Calculated properties

Crystal, Symmetry, Case, Functional, Remark, Result
the aqueous cleavage of the Si-N bond of SiCl(OH)2-NHSiH3 (a cluster model of nitride with leftover Cl) by F⁻ with NH4⁺, -, "3 further explicit waters, etchant at 1 mol/L, its parts already together, associative path", ωB97M-V/C-PCM//B3LYP-D4, this method missed its lab check; ωB97M-V's Si-N barriers are far below those from measured etch rates, largest free energy barrier at 25 °C measured from the reactants or any preceding minimum 65.3 kJ/mol; per-bond log10 TST rate (rate in s⁻¹) for 1 M preassociated etchant at T = 25 °C 1.3
(-111) facet of monoclinic HfO2 hydroxylated to 2.3 terminal and 2.3 bridging OH sites per nm², -, "band of the S-C stretch of CH2 bonded to C and S (one mode per cell) at the reacting site after the step OH* + EtSH → SEt* + H2O, 1.3 nm² surface cell", DFT-PBEsol, such values missed their lab check in r2SCAN+rVV10; the product may have lower forms, harmonic frequency 659 cm^-1
wurtzite ZnS with 8.33% Ca on the cation sublattice, -, "fully relaxed, single Zn44Ca4S48 SQS", DFT-PBEsol, not checked against measurements, stiffened longitudinal acoustic velocity along c 5.36 km s⁻¹
one H atom on free-standing monolayer h-BN with a four-atom hole (one N and its three neighbours) whose 6 rim atoms each carry one H, -, at the saddle point for passage through the sheet, rev-vdW-DF2 on r2SCAN+rVV10 geometries, changing places with one of the sheet's atoms may be far easier, magnetic moment from the integrated net spin density 1 μ_B
Ni, Fm-3m, "Br migration by the interstitial mechanism, ferromagnetic", RPBE + harmonic transition-state theory, "not checked against measurements; the small cell strains the interstitial, raising its energy; the small cell strains the saddle, raising its energy; most of the impurity would be trapped at vacancies, so a measured diffusivity would be lower", "log10 diffusivity (m²/s, T = 100 °C) -13.8; log10 diffusivity (m²/s, T = 400 °C) -11.0; log10 diffusivity (m²/s, T = 800 °C) -9.7; Arrhenius activation energy Ea of diffusion at 400 °C 0.46 eV; common logarithm of the diffusion frequency factor D₀ in m²/s at 400 °C -7.5"
antimony telluride, -, "struck Te lattice atom, tetradymite structure, PKA bonded to 6 Sb, 140-atom supercell at 0 K, r2SCAN+rVV10 lattice constants, recoil direction [0.61 -1 0.39 -0.08], 37° off the nearest bond direction, impact parameter 1.6 Å to the Te atom 4.0 Å ahead, single trajectory at a PKA energy of 20.6 eV", r2SCAN molecular dynamics, -, displacement of the primary knock-on atom from its lattice site at 78.21 fs 3.16 Å; displacement of the primary knock-on atom from its lattice site at 117.59 fs 3.55 Å; displacement of the primary knock-on atom from its lattice site at 179.64 fs 3.68 Å; displacement of the primary knock-on atom from its lattice site at 262.14 fs 3.98 Å; displacement of the primary knock-on atom from its lattice site at 397.14 fs 4.01 Å; displacement of the primary knock-on atom from its lattice site at 592.14 fs 3.17 Å
theta-alumina, "C2/m, No. 12", "H–N complex (H(i)–N(O)), charge-state-specific ground-state geometry", DFT (r2SCAN), the pair may not be bound; its two charges lie on unlike sites or axes; one charge would lose its carrier to a band; not checked against measurements, E(0/2+) - E_VBM -0.15 eV; pressure coefficient of the (+2/0) transition level relative to the valence band maximum -9 meV/GPa; d[EC − ε(+2/0)]/dP 54 meV/GPa
cubic scandium oxide, "Ia-3, No. 206", "Pt-for-Sc substitution, substitutional on Wyckoff letter d (multiplicity 24), surrounded by 6 oxygen atoms averaging 2.12 Å away", G0W0@r2SCAN + r2SCAN relaxation energies, "spin-orbit coupling matters here, and is left out; less sure for a partly filled d or f shell; the host's gap may be too narrow; not converged with the cell's size; not checked against measurements", E(+/2+) - E_VBM 0.88 eV; E(3-/-) - E_VBM 4.40 eV
rhombohedral Bi2Se3, R-3m, interstitial Cu, r2SCAN+rVV10 with HSE06 band edges + a hydrogenic model with r2SCAN's band mass, "a lower state may be missing; spin-orbit coupling matters here, and is left out; less sure for a partly filled d or f shell; this method missed its lab check", E(0/+) - E_VBM 0.81 eV; E_CBM - E(0/+) 0.00 eV
amorphous phase of In-Ga-Zn-O with 1:2:1 cation stoichiometry, -, "O atom (bonded to 2 In and 2 Ga; 3.71 Å from the defect) at interstitial H (charge -1; as H on metal; nearest metals Zn at 1.6 Å, Zn at 1.8 Å, Zn at 2.9 Å, In at 3.3 Å and Ga at 3.5 Å)", DFT (r2SCAN), such values missed their lab check; a learned potential made the glass; usually not the lowest form at this charge; includes a lasting rearrangement of the glass, ¹⁷O quadrupolar coupling constant C_Q 2.90 MHz; electric-field-gradient (EFG) asymmetry η 0.44
molybdite (molybdenum trioxide), -, W interstitial defect, r2SCAN+rVV10 with HSE06 band edges, "a lower state may be missing; spin-orbit coupling matters here, and is left out; less sure for a partly filled d or f shell; a charge may not be stable; the host's gap is unsure", E(3+/4+) - E_VBM 1.76 eV; E_CBM - E(3+/4+) 1.49 eV
amorphous phase of In-Ga-Zn-O with 3:1:1 cation stoichiometry, -, "In atom (bonded to 4 O; to 6 O without the defect; 2.28 Å from the defect) at an O vacancy holding one H (charge +1; as H on metal; the missing O was bonded to 2 In, 1 Ga and 1 Zn; nearest metals Ga at 1.7 Å, In at 2.2 Å, In at 2.3 Å, Zn at 2.7 Å and Ga at 3.2 Å)", LAK on r2SCAN geometries, "such values missed their lab check, which had only other elements; a learned potential made the glass; includes a lasting rearrangement of the glass; the sign means little, as η is near 1", C_Q (e²qQ/h) of ¹¹⁵In 279 MHz
low-density a-InGaZnO4 (ρ = 5.24 g/cm³), -, "O atom (bonded to 2 Ga and 1 Zn; 2.97 Å from the defect) at an O vacancy holding one H (charge -1; as H on metal; the missing O was bonded to 2 In and 1 Zn; nearest metals In at 1.5 Å, In at 1.8 Å, Zn at 2.1 Å, Ga at 3.3 Å and Zn at 3.5 Å)", HSE06 on r2SCAN geometries, "such values missed their lab check; a learned potential made the glass; it may ionize in a larger cell; metals trap two of the electrons, and in HSE06 such forms are almost never as stable as charge +1; the sign means little, as η is near 1", ¹⁷O quadrupolar coupling constant C_Q -3.55 MHz
A-lanthanum oxide, -, "Co-for-La substitution, charge -1, spin 3/2, about C3v symmetry, nucleus: Co with 4 O at 2.00 to 2.08 Å, part of the defect and with the most spin", PBEsol on HSE06 geometries, "transition-metal guests' couplings missed their lab check; the orbital term is left out, and may be large", isotropic HFC a_iso for cobalt-59 -82.5 MHz; axial part (A∥ − A_iso)/2 of the ⁵⁹Co hyperfine coupling -53.7 MHz
α-cristobalite SiO2(101) surface with 4.9 single silanol groups per nm², -, "band of the symmetric Hf-O stretch of O bonded to C and Hf (one mode per cell) at the reacting site after the step O-Hf(OMe)3* → O-HfH(OMe)2* + H2C=O (earlier: Hf(OMe)4 monomer binds at O-H and loses OMe as MeOH), 1.6 nm² surface cell", DFT-PBEsol, "not checked against measurements; another conformer than in r2SCAN+rVV10; the product may have lower forms; less sure, as it couples to atoms that were held", infrared intensity per cell for polarization perpendicular to the surface 11 km/mol
short-circuited Mo(110)/HfO2(001)/Mo(110) capacitor with a polar Pca2_1 film, -, "8 cation planes thick, bcc Mo strained to fit the film, abrupt single-domain model, polarization counted from cubic fluorite, with 1 O removed for each outermost cation at its top interface, polarized toward the top interface", PBEsol on r2SCAN+rVV10 geometries, not checked against measurements, n-type Schottky barrier shift at the top interface with respect to the stoichiometric case -1.55 eV
monoclinic (P21/c) HfO2 with N on 3.12% of the anion sites and H on 3.12% of the anion sites, -, "stress-free, Hf32O60N2H2 cell", DFT-PBEsol, not checked against measurements, mean optical dielectric constant 5.07
clean GaN(10-10) slab, -, "C atom (bonded to O and W, and to N of the surface) of intact adsorbed W(CO)6, areal coverage of 1.01 per square nanometer", HSE06 ΔSCF on r2SCAN+rVV10 geometries, "its lab check passed, but had no case like this; at best metastable, as a reacted form is lower; less sure, as electrons probably drifted into a level that the hole pulls down", "C 1s BE (vs. E_vac of the adsorbate-free surface, one-point calibration to experiment) 292.11 eV"
the reaction cyclo[C(CHO)CHCHCHCH]* → cyclo[C(CO)CHCHCHCH]* + H* on Ir(100), -, -, r2SCAN+rVV10//rev-vdW-DF2, not checked against measurements, reaction energy with each species adsorbed separately -0.20 eV
adsorbate-free InP(110), -, "reaction Te (adatom) + P (top layer) → Te (top layer) + P (adatom) (an adatom's exchange into the top layer), 1.47 nm² supercell", transition-state theory on r2SCAN+rVV10, not checked against measurements, "log k (base 10, s⁻¹), 400 °C 5.0; log k (base 10, s⁻¹), 550 °C 6.5; log k (base 10, s⁻¹), 700 °C 7.4"
"thermal ALD of CuAl2 on Al/Cu-terminated θ-CuAl2(101) from [Cu(Me-amd)]2, then AlCl3, then H2", -, "doses: 10 Pa for 2 s then 100 Pa for 10 s then 100 Pa for 10 s, with 5 s purges, Me-amd: N,N'-dimethylacetamidinate", a mean-field microkinetic model on RPBE//rev-vdW-DF2 (worse than guessing on published processes), "this model missed its lab check; growth from the precursor alone may be false; the precursor already loosens a ligand as it lands; the model has no sink for the precursor's carbon, so any that stays limits growth; saturation is unsure, as dense layers rebuild the surface; unlimited, CVD-like growth from an endless supply of gas, off the film's composition, with solid C favoured; not yet steady", net Al loading per cycle at T = 300 °C 0.00 atoms/nm²; net Cu loading per cycle at T = 300 °C 2.8 atoms/nm²
a single V adatom on Ru(0001), -, -, r2SCAN+rVV10, the program warned about an electronic state, ΔE_hcp-fcc -0.451 eV
"initially bare Si(100), with buckled dimers (p(2×2)), after adding 13.5 F per nm²", -, "one impact of a neutral 15 eV Ar atom, incident along the normal, aimed at a point 0.1 Å from the highest atom, which is F, on a line that passes 0.10 Å from F 1.0 Å above the top and 1.01 Å from Si 0.2 Å below the top, slab at 0 K, at the moment of the greatest force on the projectile", DFT (r2SCAN), "not checked against measurements; one trajectory, not a mean", system potential energy measured from that of the unperturbed target and the free projectile 5.89 eV
Rh2Si, "Pnma, No. 62", "Co2Si-type phase, cell edges b < a < c, stretched along [010] with zero transverse and shear stresses", DFT (r2SCAN), past the first instability in r2SCAN, dilatation at 12.5% applied strain in tension 4.1 %; dilatation at 15% applied strain in tension 5.1 %; dilatation at 17.5% applied strain in tension 6.0 %; dilatation at 18.2% applied strain in tension 6.1 %; dilatation at 18.8% applied strain in tension 6.3 %; dilatation at 19.4% applied strain in tension 6.4 %
monoclinic zirconia, -, "Ag-for-Zr substitution, total magnetic moment 0 μB for q = +1 and 1 μB for q = 0", DD-r2SCAN, the same atoms are lower as another defect; the spin is unsure; one charge is never the lowest (negative U); such values missed their lab check, "Eem^vert (e⁻ capture, initial q = +1) 2.71 eV"
a single Mo adatom on Ta(110) with Co in a quarter of its top layer, -, -, r2SCAN+rVV10, "not checked against measurements; the adatom is metastable, as it's lower once it enters or rearranges the surface; the slab's magnetism may be an artefact; the added element's arrangement is assumed", energy barrier for the exchange mechanism with a surface atom 0.376 eV
interstitial O in the subsurface of Si-terminated ZrSi2(021), -, "axes c < a < b, the most weakly bound atom of an adsorbed layer of 9.8 O atoms/nm² (6 per cell), with the others left on the surface, most stable site 2.58 to 5.16 Å deep", BEEF-vdW on rescaled rev-vdW-DF2 geometries, the same calculation in rev-vdW-DF2 missed its lab check on pure metals, energy with respect to surface-adsorbed O 2.09 eV
the aqueous cleavage of the Si-N bond of SiF3-N(CH3)SiH3 (a cluster model of SiCN) by acid hydrolysis with H3O⁺, -, "3 further explicit waters, etchant at 1 mol/L, associative path", ωB97M-V/C-PCM//B3LYP-D4, this method missed its lab check; the change with temperature is unreliable; ωB97M-V's Si-N barriers are far below those from measured etch rates, log10(k_Eyring/s⁻¹) per bond at 80 °C with 1 mol/L etchant 0.2; log10(k_Eyring/s⁻¹) per bond at 160 °C with 1 mol/L etchant 0.6
O2_i molecule in a-In-Ga-Zn-O at an In:Ga:Zn atomic ratio of 5:1:3, -, "charge 0, as a triplet O2 molecule, with O bonded to Zn at 2.18 Å, Zn at 2.28 Å, and O bonded to In at 2.60 Å", DFT (r2SCAN), a learned potential made the glass, largest harmonic vibrational wavenumber with only the defect atoms free to move 1285 cm^-1; ⟨q_Bader⟩ of those O atoms -0.19 e
N on Si's site with added H near the interface of nitrided SiO2 on 4H-SiC(11-20), -, 2.3 Å into the 4H-SiC from interface 1, DFT (r2SCAN), one site in one model; one charge is only metastable; the passivant doesn't stay bonded at the defect; includes a wider rearrangement of the stack; the same calculation in HSE06 missed its lab check, 0/-1 trap level above the valence band edge of 4H-SiC 5.13 eV; 0/-2 trap level above the valence band edge of 4H-SiC 3.83 eV
R3m InGaZnO4 with 11.1% of the Ga atoms replaced by Sb (1.4×10²¹ cm⁻³), -, "ordered uncharged dopants of point symmetry m, crystal with separate gallium and zinc layers, r2SCAN-optimized lattice of the undoped material, spin-orbit effects ignored", DFT (r2SCAN), "not checked against measurements; another form is close in energy, and other methods may prefer it", "valence-band shift ΔEv relative to the undoped crystal, aligned at the host cores 0.000 eV; unfolded weight at the valence band edge Ev 97 %; atom-projected weight of Sb at the valence band edge EV 0.1 %"
lone Cu adatom on stepped Mg(0001) at the B step (triangular microfacet), -, -, r2SCAN+rVV10, "this method missed its lab check on barriers; the adatom is metastable, as it's lower once it enters or rearranges the surface", "upper-terrace diffusion barrier (hopping) 0.028 eV; Ea for hopping along the step foot 0.255 eV; activation energy for hopping down over the step edge, starting at the upper edge 0.403 eV; Ehrlich–Schwöbel barrier via hopping (saddle-point energy at the step minus that on the terrace) 0.269 eV; step-down diffusion barrier via atomic exchange, relative to the upper-edge site 0.003 eV; Ehrlich–Schwöbel barrier via atomic exchange (saddle-point energy at the step minus that on the terrace) -0.131 eV"